DFT results

Ru6Zr5Mg (space group Immm) by DFT-r2SCAN => bulk elastic modulus 185 GPa
NaCaP3O9 (space group P-1) by DFT-r2SCAN => bulk elastic modulus 60 GPa
Au4AgBa2Si3 (space group P-4m2) by DFT-r2SCAN => bulk elastic modulus 84 GPa
Ti2PSe2 (space group R-3m) by r²SCAN+rVV10 => bulk elastic modulus 54 GPa
WMoRuRh (space group Pmmm) by DFT-r2SCAN => bulk elastic modulus 307 GPa
AuPd2Fe (space group P4/mmm) by DFT-r2SCAN => bulk elastic modulus 176 GPa
Hf4SbAs2P (space group P-6m2) by DFT-r2SCAN => bulk elastic modulus 131 GPa
WTl3F7 (space group R3m) by r²SCAN+U => bulk elastic modulus 32 GPa